Simulation summary

LiGaGeO4 [R3] by derived from the study of a defect (r²SCAN, against HSE06's band edges), and from the study of self-trapping (r²SCAN, with the carrier's self-interaction removed) -> energy to replace an electron hole with H⁺ -1.51 eV
LBO (lithium triborate) [Pna2_1] by derived from the study of a defect (r²SCAN, against HSE06's band edges), and from the study of self-trapping (r²SCAN, with the carrier's self-interaction removed) -> energy to replace an electron hole with H⁺ -1.21 eV
orthorhombic barium metaniobate [Pbam] by derived from the study of a defect (r²SCAN, against HSE06's band edges), and from the study of self-trapping (r²SCAN, with the carrier's self-interaction removed) -> energy to replace an electron hole with H⁺ -1.65 eV
orthorhombic barium metasilicate, interstitial hydrogen by derived from the study of a defect (r²SCAN, against HSE06's band edges), and from the study of self-trapping (r²SCAN, with the carrier's self-interaction removed) -> energy to replace an electron hole with H⁺ -1.28 eV